CsK5P2 [P3m1]; DFT-PBEsol; volume 36 Å³/atom
Zr<sub>4</sub>N<sub>5</sub> [I4/m, No. 87], +0.8% biaxial strain in the (001) plane; PET-OMAD-S (machine-learned potential); volume 13 Å³/atom
Hf2CN4 [P-3m1], +3% biaxial strain in the (0001) plane; DFT-PBEsol; volume 13 Å³/atom
BaMgSeSO8 [R3], at 5 GPa; DFT-PBEsol; volume 12 Å³/atom